First-principles data

Task: estimate the HSE06 hybrid DFT result for ZrTi2Te6 (P-31m).
Answer: theoretical Eg (with SOC) 0.00 eV